Computed values

- HfN (hafnium nitride) (space group Fm3̄m), freestanding 0.62-nm-diameter nanowire oriented along the [100] direction, modeled as a periodic Hf₆N₆ cell of 12 atoms: RPBE on rescaled r²SCAN geometries Fermi-level DOS per atom 0.445 states/(eV atom)
- In-Ga-Zn oxide (amorphous, 3:2:1 metal atomic ratio), O atom (of a hydroxyl; neighbours Ga at 1.96 Å (which has 5 O), Ga at 1.98 Å (3 O), In at 2.42 Å (5 O); H at 1.019 Å; 1.02 Å from the defect) at interstitial H (charge -1; as a hydroxyl; nearest metals Ga at 2.3 Å, In at 2.5 Å, Ga at 2.5 Å, In at 2.6 Å and In at 2.9 Å): r²SCAN ΔSCF (remark: a learned potential made the glass; metals trap two of the electrons, and in HSE06 such forms are almost never as stable as charge +1; includes a lasting rearrangement of the glass; without the cell's charged background, about 0.2 eV higher per unit of positive charge) O 1s BE shift vs. mean O BE of the defect-free film 1.31 eV
- a-InZnO (In:Zn = 5:1), O atom (neighbours In at 2.11 Å (which has 5 O), In at 2.12 Å (6 O), In at 2.13 Å (4 O); 2.41 Å from the defect) at an O vacancy (charge +2; the missing O was bonded to 4 In; nearest metals In at 2.4 Å, In at 2.4 Å, In at 2.6 Å, In at 2.7 Å and In at 3.6 Å): r2SCAN (remark: such values missed their lab check; a learned potential made the glass; the sign means little, as η is near 1) NQCC C_Q for ¹⁷O -2.80 MHz, η (EFG) 0.86
- W (tungsten) (space group Im3̄m), ordered alloy formed by replacing 1 out of every 16 W atoms with Os, charge-neutral W₁₅Os cell with Pm-3m symmetry, uniaxial tensile loading along [100], all other stress components relaxed to zero: PBEsol (remark: not checked against measurements; earlier instabilities weren't tested) tensile σ_ideal (first true-stress peak) 26.1 GPa, engineering tensile strain at peak stress 11.7 %, change in ideal tensile strength relative to the pure host -12.5 %